First-principles data

Q: What does r²SCAN give for ordered Mg0.5Zn0.5Al2S4 (#216)?
A: The enthalpy of formation is -1.3 eV/atom.

Task: estimate the r²SCAN result for Hf3C2N (#164).
Answer: enthalpy of formation -1.4 eV/atom

Task: estimate the r2SCAN+rVV10 result for K9Na3CdBe5F24 (#146).
Answer: enthalpy of formation -3.2 eV/atom

Task: estimate the r2SCAN+rVV10 result for wurtzite magnesium sulfide (#186).
Answer: enthalpy of formation -1.6 eV/atom
When MgS (niningerite, Fm-3m) is measured, the formation enthalpy is -1.8 eV/atom (298.15 K).

Q: What does r2SCAN+U give for TiNbO4 (#7)?
A: The enthalpy of formation is -3.1 eV/atom.

Q: What does r2SCAN+rVV10 give for Tl2SnSe2 (#166)?
A: The enthalpy of formation is -0.4 eV/atom.

Q: What does r²SCAN give for lanthanum metaborate (#29)?
A: The enthalpy of formation is -3.0 eV/atom.

Task: estimate the r2SCAN+U result for FeVF4 (#65).
Answer: enthalpy of formation -2.8 eV/atom

Task: estimate the r2SCAN+U result for Rh2WO6 (#149).
Answer: enthalpy of formation -1.5 eV/atom

Q: What does r2SCANh give for Mg12HfV4O18 (P2/m)?
A: The enthalpy of formation is -2.9 eV/atom.

Q: What does r²SCAN give for Y3Sc4Se8 (#166)?
A: The enthalpy of formation is -2.0 eV/atom.

Q: What does r²SCAN give for ordered Cs0.5Rb0.5Bi (#14)?
A: The enthalpy of formation is -0.5 eV/atom.

Q: What does r²SCAN give for Tl4AgGaTe4 (#5)?
A: The enthalpy of formation is -0.3 eV/atom.

Q: What does r²SCAN give for NaCaBr3Cl2 (Pnma)?
A: The enthalpy of formation is -1.6 eV/atom.

Task: estimate the r2SCAN+rVV10 result for ordered CdAs0.5P0.5 (#14).
Answer: enthalpy of formation -0.1 eV/atom

Q: What does r²SCAN give for KCuB3Se (#139)?
A: The enthalpy of formation is -0.3 eV/atom.

Task: estimate the r2SCAN+rVV10 result for silver indium selenide (#65).
Answer: enthalpy of formation -0.4 eV/atom
Experimentally, AgInSe2 (I-42d) has a formation enthalpy of -241.8 kJ/mol.

Q: What does r²SCAN give for LiInSi2N4 (#82)?
A: The enthalpy of formation is -1.0 eV/atom.

Task: estimate the r²SCAN result for CuZn2ScO4 (#164).
Answer: enthalpy of formation -2.1 eV/atom

Q: What does r2SCAN+U give for MgNiO2 (#166)?
A: The enthalpy of formation is -2.1 eV/atom.

Q: What does r²SCAN give for PtGeO4 (#10)?
A: The enthalpy of formation is -1.2 eV/atom.

Task: estimate the GGA-PBEsol result for LiSc3Au4 (Im-3m).
Answer: enthalpy of formation -0.7 eV/atom

Q: What does r²SCAN give for Pt7I8Br6 (Cmce)?
A: The enthalpy of formation is -0.2 eV/atom.

Q: What does r²SCAN give for ScTiTaMoC4 (P-6m2)?
A: The enthalpy of formation is -0.7 eV/atom.